Crystal, Symmetry, Theory, Energy above the lowest-energy combination of other phases [meV/atom], Atomization energy per atom [eV atom⁻¹], N(E_F) [per eV per atom]
Ba5Nb8O18, P4/mmm, DFT (r2SCAN), 14, 6.59, 0.27